{"formula": "amorphous InGaZnO₄", "case": "O atom (bonded to 2 In and 1 Ga; 2.60 Å from the defect) at an O vacancy holding one H (charge +1; as H on metal; the missing O was bonded to 2 Ga and 1 Zn; nearest metals Ga at 1.8 Å, Zn at 2.0 Å, Ga at 2.8 Å, Zn at 3.2 Å and In at 3.3 Å)", "xc": "DFT-r2SCAN", "remark": "such values missed their lab check; a learned potential made the glass", "¹⁷O quadrupole coupling C_Q (eQV_zz/h) [MHz]": 5.18, "EFG asymmetry parameter η": 0.45}
{"formula": "amorphous In-Ga-Zn oxide (In:Ga:Zn = 4:2:3)", "case": "O atom (bonded to 3 In and 1 Zn; 3.55 Å from the defect) at interstitial H (charge -1; as a hydroxyl; nearest metals In at 2.4 Å, In at 2.5 Å, Ga at 2.9 Å, Ga at 2.9 Å and In at 3.1 Å)", "xc": "LAK on r2SCAN geometries", "remark": "such values missed their lab check; a learned potential made the glass; it may ionize in a larger cell; metals trap two of the electrons, and in HSE06 such forms are almost never as stable as charge +1; includes a lasting rearrangement of the glass", "¹⁷O quadrupole coupling C_Q (eQV_zz/h) [MHz]": -2.46}